Computed values

optB86b-vdW gives SrPbAu4S4 [C2] a magnetic moment per atom of 0.0 μB/atom.
r2SCAN+U+rVV10 predicts that Sr2FeO3Br [P4/nmm] has a magnetic moment per atom of 0.0 μB/atom.
HSE06 predicts that Zn3ScN3 [P63/mmc] has a magnetic moment per atom of 0.0 μB/atom.
r2SCAN+rVV10 predicts that LiAlTe3 [Cc, No. 9] has a magnetic moment per atom of 0.0 μB/atom.
r2SCAN+rVV10 predicts that Na2Ba2OTe2 [P4/nmm, No. 129] has a magnetic moment per atom of 0.0 μB/atom.
PBE gives PrSn [Pm-3m, No. 221] (remark: 4f moments left out) a magnetic moment per atom of 0.0 μB/atom.
r2SCAN+rVV10 predicts that AgAuSe [Fddd, No. 70] has a magnetic moment per atom of 0.0 μB/atom.
r2SCAN+U predicts that Li5Cr8Mo3O19 [P1, No. 1] (remark: the magnetic order is undecided) has a magnetic moment per atom of 0.3 μB/atom.